Formula & Case & Functional & Remark & q_O (IAO, ground state) [e] \\
\hline
amorphous Al2O3 on amorphous InGaZnO4 & O atom (bonded to 1 N at 1.29 Å and 1 In at 2.21 Å with an angle of 122°; bonded to the added N; 4.1 Å into the amorphous InGaZnO4 from the interface) at an O vacancy with added N (charge +4; spin moment 1 μB; 3.4 Å into the amorphous InGaZnO4 from the interface) in a stack & HSE & one small model of the interface; includes a wider rearrangement of the stack; an unsure alignment; atoms move off their sites; the defect has rebonded away from its first site & -0.40 \\
amorphous In$_3$GaZn$_2$O$_8$ capped with amorphous HfO$_2$ & O atom (bonded to 4 Hf at 2.10 to 2.17 Å; 3.4 Å from the defect's centre; 5.7 Å into the amorphous HfO2 from the interface) at interstitial H (charge +1; 5.6 Å into the amorphous HfO2 from the interface) in a stack & HSE & one small model of the interface & -0.75 \\
amorphous Al$_2$O$_3$ on the (-201) surface of β-Ga$_2$O$_3$ & O atom (bonded to 4 Ga at 1.85 to 2.17 Å; 5.0 Å from the defect's centre; 3.4 Å into the β-Ga2O3 from the interface) at an O vacancy (charge 0; 3.1 Å into the β-Ga2O3 from the interface) in a stack & HSE & one small model of the interface; the glass has partly ordered & -0.75 \\
amorphous SiO$_2$ capped with amorphous Al$_2$O$_3$ & O atom (bonded to 2 Al at 1.71 to 1.72 Å with an angle of 167°; 3.3 Å from the defect's centre; 4.7 Å into the amorphous Al2O3 from the interface) at an O vacancy with added 2 H (charge +4; 2.0 Å into the amorphous Al2O3 from the interface) in a stack & HSE & one small model of the interface; includes a wider rearrangement of the stack; an unsure alignment; atoms move off their sites; the passivant doesn't stay bonded at the defect & -0.92 \\